Compound	Symmetry	Method	ħω_p (intraband, unscreened) [eV]	Minimum unscreened plasma energy over polarizations [eV]	ħω of the lowest plasmon [eV]	Localised surface plasmon Q factor (−ε1/ε2) for 633 nm light	Fraction of incident sunlight absorbed by an opaque specimen [%]	Visible transmittance T_vis at a film thickness of 10 nm [%]
monoclinic Li5ScSn6	P2/m, monoclinic	DFT-r2SCAN	5.09	4.41	13.64	0.64	30	21
orthorhombic La2Ag3Au	Pmm2, orthorhombic	DFT-r2SCAN	4.27	3.72	10.52	0.97	34	41